First-principles data

tetragonal Pt$_{2}$SSe (P$\bar{4}$m2), temperature: 300, mass of: Se, mass: 32.0 by Boltzmann equation in PET-MAD, on a structure that the potential relaxed and DFT didn't, with Se's mass set to 32 => mean phonon thermal conductivity at 300 K from ML-potential Boltzmann transport with mass substitution on one element 54.40 W/mK, κ$_{L}$ along the highest-κ$_{L}$ direction with one element's mass modified (BTE, MLIP, 300 K) 56.55 W/mK, lowest directional κ$_{L}$ at 300 K from the phonon Boltzmann transport equation using a machine-learning interatomic potential, with one element's mass modified 50.12 W/mK, ratio of maximum to minimum directional lattice thermal conductivity at 300 K from the Boltzmann transport equation with a machine learning potential and a modified atomic mass for one element 1.13, directionally averaged lattice thermal conductivity of the isotopically pure crystal at 300 K from the Boltzmann transport equation using a machine-learned interatomic potential, with a modified mass for one element 56.49 W/mK, average phonon linewidth-to-frequency ratio at 300 K from the Boltzmann transport equation using a machine-learned potential with the mass of one element altered 0.28 %
trigonal CaLi$_{2}$S$_{2}$ (P$\bar{3}$m1), temperature: 300, mass of: Ca, mass: 173.0 by Boltzmann equation in PET-MAD, on a structure that the potential relaxed and DFT didn't, with Ca's mass set to 173 => mean phonon thermal conductivity at 300 K from ML-potential Boltzmann transport with mass substitution on one element 6.42 W/mK, κ$_{L}$ along the highest-κ$_{L}$ direction with one element's mass modified (BTE, MLIP, 300 K) 6.73 W/mK, lowest directional κ$_{L}$ at 300 K from the phonon Boltzmann transport equation using a machine-learning interatomic potential, with one element's mass modified 5.80 W/mK, ratio of maximum to minimum directional lattice thermal conductivity at 300 K from the Boltzmann transport equation with a machine learning potential and a modified atomic mass for one element 1.16, directionally averaged lattice thermal conductivity of the isotopically pure crystal at 300 K from the Boltzmann transport equation using a machine-learned interatomic potential, with a modified mass for one element 6.60 W/mK, average phonon linewidth-to-frequency ratio at 300 K from the Boltzmann transport equation using a machine-learned potential with the mass of one element altered 1.87 %
GaBO3 (R-3c), temperature: 300, mass of: Ga, mass: 192.0 by Boltzmann equation in PET-MAD, on a structure that the potential relaxed and DFT didn't, with Ga's mass set to 192 => mean phonon thermal conductivity at 300 K from ML-potential Boltzmann transport with mass substitution on one element 12.66 W/mK, κ$_{L}$ along the highest-κ$_{L}$ direction with one element's mass modified (BTE, MLIP, 300 K) 14.00 W/mK, lowest directional κ$_{L}$ at 300 K from the phonon Boltzmann transport equation using a machine-learning interatomic potential, with one element's mass modified 12.00 W/mK, ratio of maximum to minimum directional lattice thermal conductivity at 300 K from the Boltzmann transport equation with a machine learning potential and a modified atomic mass for one element 1.17, directionally averaged lattice thermal conductivity of the isotopically pure crystal at 300 K from the Boltzmann transport equation using a machine-learned interatomic potential, with a modified mass for one element 13.15 W/mK, average phonon linewidth-to-frequency ratio at 300 K from the Boltzmann transport equation using a machine-learned potential with the mass of one element altered 1.18 %
rhombohedral Mg$_{2}$SSe (R$\bar{3}$m), temperature: 300, mass of: Se, mass: 32.1 by Boltzmann equation in PET-MAD, on a structure that the potential relaxed and DFT didn't, with Se's mass set to 32.1 => mean phonon thermal conductivity at 300 K from ML-potential Boltzmann transport with mass substitution on one element 7.71 W/mK, κ$_{L}$ along the highest-κ$_{L}$ direction with one element's mass modified (BTE, MLIP, 300 K) 8.51 W/mK, lowest directional κ$_{L}$ at 300 K from the phonon Boltzmann transport equation using a machine-learning interatomic potential, with one element's mass modified 7.31 W/mK, ratio of maximum to minimum directional lattice thermal conductivity at 300 K from the Boltzmann transport equation with a machine learning potential and a modified atomic mass for one element 1.16, directionally averaged lattice thermal conductivity of the isotopically pure crystal at 300 K from the Boltzmann transport equation using a machine-learned interatomic potential, with a modified mass for one element 7.97 W/mK, average phonon linewidth-to-frequency ratio at 300 K from the Boltzmann transport equation using a machine-learned potential with the mass of one element altered 1.91 %
orthorhombic NiO$_{2}$Pd (Pmmm), temperature: 300, mass of: O, mass: 32.0 by Boltzmann equation in PET-MAD, on a structure that the potential relaxed and DFT didn't, with O's mass set to 32 => mean phonon thermal conductivity at 300 K from ML-potential Boltzmann transport with mass substitution on one element 75.03 W/mK, κ$_{L}$ along the highest-κ$_{L}$ direction with one element's mass modified (BTE, MLIP, 300 K) 90.52 W/mK, lowest directional κ$_{L}$ at 300 K from the phonon Boltzmann transport equation using a machine-learning interatomic potential, with one element's mass modified 66.62 W/mK, ratio of maximum to minimum directional lattice thermal conductivity at 300 K from the Boltzmann transport equation with a machine learning potential and a modified atomic mass for one element 1.36, directionally averaged lattice thermal conductivity of the isotopically pure crystal at 300 K from the Boltzmann transport equation using a machine-learned interatomic potential, with a modified mass for one element 80.65 W/mK, average phonon linewidth-to-frequency ratio at 300 K from the Boltzmann transport equation using a machine-learned potential with the mass of one element altered 0.37 %
cubic Ca$_{3}$O$_{4}$V (Pm$\bar{3}$m), temperature: 300, mass of: V, mass: 200.0 by Boltzmann equation in PET-OMat, on a structure that the potential relaxed and DFT didn't, with V's mass set to 200 => mean phonon thermal conductivity at 300 K from ML-potential Boltzmann transport with mass substitution on one element 5.86 W/mK, κ$_{L}$ along the highest-κ$_{L}$ direction with one element's mass modified (BTE, MLIP, 300 K) 5.86 W/mK, lowest directional κ$_{L}$ at 300 K from the phonon Boltzmann transport equation using a machine-learning interatomic potential, with one element's mass modified 5.86 W/mK, ratio of maximum to minimum directional lattice thermal conductivity at 300 K from the Boltzmann transport equation with a machine learning potential and a modified atomic mass for one element 1.00, directionally averaged lattice thermal conductivity of the isotopically pure crystal at 300 K from the Boltzmann transport equation using a machine-learned interatomic potential, with a modified mass for one element 5.90 W/mK, average phonon linewidth-to-frequency ratio at 300 K from the Boltzmann transport equation using a machine-learned potential with the mass of one element altered 4.12 %
cubic LiScSn (F$\bar{4}$3m), temperature: 300, mass of: Sn, mass: 72.6 by Boltzmann equation in PET-MAD, on a structure that the potential relaxed and DFT didn't, with Sn's mass set to 72.6 => mean phonon thermal conductivity at 300 K from ML-potential Boltzmann transport with mass substitution on one element 19.13 W/mK, κ$_{L}$ along the highest-κ$_{L}$ direction with one element's mass modified (BTE, MLIP, 300 K) 19.13 W/mK, lowest directional κ$_{L}$ at 300 K from the phonon Boltzmann transport equation using a machine-learning interatomic potential, with one element's mass modified 19.13 W/mK, ratio of maximum to minimum directional lattice thermal conductivity at 300 K from the Boltzmann transport equation with a machine learning potential and a modified atomic mass for one element 1.00, directionally averaged lattice thermal conductivity of the isotopically pure crystal at 300 K from the Boltzmann transport equation using a machine-learned interatomic potential, with a modified mass for one element 19.59 W/mK, average phonon linewidth-to-frequency ratio at 300 K from the Boltzmann transport equation using a machine-learned potential with the mass of one element altered 0.90 %
MgAgP (F-43m), temperature: 300, mass of: Ag, mass: 30.0 by Boltzmann equation in PET-MAD, on a structure that the potential relaxed and DFT didn't, with Ag's mass set to 30 => mean phonon thermal conductivity at 300 K from ML-potential Boltzmann transport with mass substitution on one element 5.30 W/mK, κ$_{L}$ along the highest-κ$_{L}$ direction with one element's mass modified (BTE, MLIP, 300 K) 5.30 W/mK, lowest directional κ$_{L}$ at 300 K from the phonon Boltzmann transport equation using a machine-learning interatomic potential, with one element's mass modified 5.30 W/mK, ratio of maximum to minimum directional lattice thermal conductivity at 300 K from the Boltzmann transport equation with a machine learning potential and a modified atomic mass for one element 1.00, directionally averaged lattice thermal conductivity of the isotopically pure crystal at 300 K from the Boltzmann transport equation using a machine-learned interatomic potential, with a modified mass for one element 5.32 W/mK, average phonon linewidth-to-frequency ratio at 300 K from the Boltzmann transport equation using a machine-learned potential with the mass of one element altered 3.57 %
CuIrO2 (P63/mmc), temperature: 300, grain: 50, mass of: Ir, mass: 103.0 by Boltzmann equation in PET-MAD, on a structure that the potential relaxed and DFT didn't, with Ir's mass set to 103 => mean phonon thermal conductivity at 300 K from ML-potential Boltzmann transport with mass substitution on one element 27.54 W/mK, κ$_{L}$ along the highest-κ$_{L}$ direction with one element's mass modified (BTE, MLIP, 300 K) 28.69 W/mK, lowest directional κ$_{L}$ at 300 K from the phonon Boltzmann transport equation using a machine-learning interatomic potential, with one element's mass modified 25.25 W/mK, ratio of maximum to minimum directional lattice thermal conductivity at 300 K from the Boltzmann transport equation with a machine learning potential and a modified atomic mass for one element 1.14, directionally averaged lattice thermal conductivity of the isotopically pure crystal at 300 K from the Boltzmann transport equation using a machine-learned interatomic potential, with a modified mass for one element 27.92 W/mK, average phonon linewidth-to-frequency ratio at 300 K from the Boltzmann transport equation using a machine-learned potential with the mass of one element altered 2.39 %
rhombohedral Be$_{2}$GeO$_{4}$ (R$\bar{3}$), temperature: 300, mass of: Be, mass: 65.4 by Boltzmann equation in PET-MAD, on a structure that the potential relaxed and DFT didn't, with Be's mass set to 65.4 => mean phonon thermal conductivity at 300 K from ML-potential Boltzmann transport with mass substitution on one element 26.06 W/mK, κ$_{L}$ along the highest-κ$_{L}$ direction with one element's mass modified (BTE, MLIP, 300 K) 37.76 W/mK, lowest directional κ$_{L}$ at 300 K from the phonon Boltzmann transport equation using a machine-learning interatomic potential, with one element's mass modified 20.21 W/mK, ratio of maximum to minimum directional lattice thermal conductivity at 300 K from the Boltzmann transport equation with a machine learning potential and a modified atomic mass for one element 1.87, directionally averaged lattice thermal conductivity of the isotopically pure crystal at 300 K from the Boltzmann transport equation using a machine-learned interatomic potential, with a modified mass for one element 26.40 W/mK, average phonon linewidth-to-frequency ratio at 300 K from the Boltzmann transport equation using a machine-learned potential with the mass of one element altered 0.66 %
Ga3AlN4 (Pmn21), temperature: 300, mass of: Al, mass: 69.7 by Boltzmann equation in PET-MAD, on a structure that the potential relaxed and DFT didn't, with Al's mass set to 69.7 => mean phonon thermal conductivity at 300 K from ML-potential Boltzmann transport with mass substitution on one element 187.51 W/mK, κ$_{L}$ along the highest-κ$_{L}$ direction with one element's mass modified (BTE, MLIP, 300 K) 191.67 W/mK, lowest directional κ$_{L}$ at 300 K from the phonon Boltzmann transport equation using a machine-learning interatomic potential, with one element's mass modified 182.28 W/mK, ratio of maximum to minimum directional lattice thermal conductivity at 300 K from the Boltzmann transport equation with a machine learning potential and a modified atomic mass for one element 1.05, directionally averaged lattice thermal conductivity of the isotopically pure crystal at 300 K from the Boltzmann transport equation using a machine-learned interatomic potential, with a modified mass for one element 234.54 W/mK, average phonon linewidth-to-frequency ratio at 300 K from the Boltzmann transport equation using a machine-learned potential with the mass of one element altered 0.20 %
orthorhombic AlGaN$_{2}$ (Pna2$_{1}$), temperature: 300, mass of: Al, mass: 65.4 by Boltzmann equation in PET-MAD, on a structure that the potential relaxed and DFT didn't, with Al's mass set to 65.4 => mean phonon thermal conductivity at 300 K from ML-potential Boltzmann transport with mass substitution on one element 176.48 W/mK, κ$_{L}$ along the highest-κ$_{L}$ direction with one element's mass modified (BTE, MLIP, 300 K) 180.49 W/mK, lowest directional κ$_{L}$ at 300 K from the phonon Boltzmann transport equation using a machine-learning interatomic potential, with one element's mass modified 171.68 W/mK, ratio of maximum to minimum directional lattice thermal conductivity at 300 K from the Boltzmann transport equation with a machine learning potential and a modified atomic mass for one element 1.05, directionally averaged lattice thermal conductivity of the isotopically pure crystal at 300 K from the Boltzmann transport equation using a machine-learned interatomic potential, with a modified mass for one element 196.03 W/mK, average phonon linewidth-to-frequency ratio at 300 K from the Boltzmann transport equation using a machine-learned potential with the mass of one element altered 0.25 %